Within r2SCAN meta-GGA, interstitial Al at the perfect 60° dislocation in cubic elemental silicon (space group Fd-3m, No. 227) (Burgers vector 1/2⟨110⟩, line along ⟨110⟩, glide plane (111), core structure: glide set, with a 5/7 ring and its core atoms paired along the line, one defect per 15.4 Å of line) (remark: this method missed its lab check; the clean dislocation would itself be charged) is found to have a binding energy to the dislocation in charge state +1 (positive = attractive) of 1.38 eV. Cu on Ga's site at the Ga core of the Frank partial of vacancy type in GaAs (space group F-43m) (Burgers vector 1/3⟨111⟩, line along ⟨110⟩, fault plane (111), lowest core structure found, one defect per 16.0 Å of line) was studied in dielectric-dependent r2SCAN hybrid on r2SCAN geometries (remark: the same calculation in r2SCAN missed its lab check in Si), where its defect–dislocation binding energy at midgap EF, q = 0 at the core and q = -2 in the bulk, positive for attraction equals 0.92 eV. Within r2SCAN meta-GGA, Mg dopant on the Si sublattice at the C core of the 30° Shockley partial on the basal plane in hexagonal carborundum (space group P6_3mc, No. 186) (4H polytype, Burgers vector 1/3⟨1-100⟩, line along ⟨11-20⟩, glide plane (0001), core structure: glide set, with its core atoms paired along the line, one defect per 12.3 Å of line) (remark: this method missed its lab check in Si) is found to have a defect–dislocation binding energy at midgap EF, q = -1 at the core and q = -2 in the bulk, positive for attraction of 0.93 eV, a binding energy to the dislocation in charge state 0 (positive = attractive) of 1.55 eV, a binding energy to the dislocation in charge state -1 (positive = attractive) of 1.34 eV and a binding energy to the dislocation in charge state -2 (positive = attractive) of 0.76 eV. Zn on Ga's site at the perfect basal screw dislocation in GaN (space group P63mc) (Burgers vector 1/3⟨11-20⟩, line along ⟨11-20⟩, core structure: shuffle set, in the middle of a six-membered ring, one defect per 12.7 Å of line) was studied in dielectric-dependent r2SCAN hybrid on r2SCAN geometries (remark: the same calculation in r2SCAN missed its lab check in Si), where its binding energy to the dislocation in charge state -1 (positive = attractive) equals 0.54 eV. W on Nb's site at the 1/2⟨111⟩ screw dislocation in Nb (space group Im-3m) (Burgers vector 1/2⟨111⟩, line along ⟨111⟩, one defect per 8.5 Å of line) was studied in r2SCAN on PBEsol geometries (remark: this method missed its lab check in other metals; only the best place tried, as it's hardly bound or is repelled), where its binding energy to the dislocation (positive = attractive) equals -0.02 eV. Within r2SCAN meta-GGA, Cu_i at the 30° In-core Shockley partial in cubic indium monophosphide (space group F-43m, No. 216) (Burgers vector 1/6⟨112⟩, line along ⟨110⟩, glide plane (111), core structure: glide set, with its core atoms paired along the line, one defect per 16.7 Å of line) (remark: this method missed its lab check in Si; includes the potential of a charged line, which depends on the cell) is found to have a binding energy to the dislocation in charge state +1 (positive = attractive) of 0.42 eV. Ga-site In at a perfect (undissociated) screw dislocation in cubic gallium monophosphide (space group F-43m, No. 216) (Burgers vector 1/2⟨110⟩, line along ⟨110⟩, core structure: glide set, reconstructed with a double period, one defect per 15.4 Å of line) was studied in r2SCAN meta-GGA (remark: this method missed its lab check in Si), where its binding energy to the dislocation in charge state 0 (positive = attractive) equals 0.33 eV. Ti interstitial at the perfect screw dislocation in cubic germanium (space group Fd-3m, No. 227) (Burgers vector 1/2⟨110⟩, line along ⟨110⟩, core structure: glide set, reconstructed with a double period, one defect per 16.1 Å of line) was studied in HSE06 on r2SCAN geometries (remark: the same calculation in r2SCAN missed its lab check in Si; the core shifts or is rebuilt, so it depends on the defects' spacing; an electronic state is unsure), where its defect–dislocation interaction energy, attraction counted as positive, Fermi energy 0.17 eV above the valence band edge equals 0.75 eV and its defect–dislocation interaction energy, attraction counted as positive, Fermi energy 0.42 eV above the valence band edge equals 1.17 eV. Within r2SCAN meta-GGA, Te_Sb at the Ga core of the 30° Shockley partial dislocation in cubic gallium(III) antimonide (space group F-43m, No. 216) (Burgers vector 1/6⟨112⟩, line along ⟨110⟩, glide plane (111), core structure: glide set, with its core atoms paired along the line, one defect per 17.3 Å of line) (remark: this method missed its lab check in Si; includes the potential of a charged line, which depends on the cell) is found to have a binding energy to the dislocation in charge state +1 (positive = attractive) of 0.30 eV. Within HSE06 on r2SCAN geometries, substitutional Si on the C site at the 90° Shockley partial dislocation in cubic carbon (space group Fd-3m, No. 227) (Burgers vector 1/6⟨112⟩, line along ⟨110⟩, glide plane (111), core structure: glide set, with the double-period reconstruction, one defect per 10.1 Å of line) (remark: the same calculation in r2SCAN missed its lab check in Si) is found to have a binding energy to the dislocation in charge state 0 (positive = attractive) of 2.66 eV.